DFT results

r2SCAN predicts that Cu2Al7 (P-31m) has a resistivity from phonons at 300 K (along c) of 5.732 μΩ cm and an electrons' mean free path at 300 K of 15.41 nm.